DFT results

Q: What does PBEsol+DMFT at 600 K with a fixed double counting, paramagnetic give for YFe3Al9 [C2/m]?
A: The band gap of the paramagnetic state from DMFT is 0.0 eV, the correlation-induced mass enhancement calculated with DMFT is 2.32, the Sommerfeld coefficient γ per formula unit from DMFT is 84.1 mJ/(mol K²), the largest DMFT instantaneous on-site magnetic moment (z component) is 1.92 μ_B and the maximum persistent local moment μ_loc (one Cartesian component, paramagnetic DMFT) is 1.00 μ_B.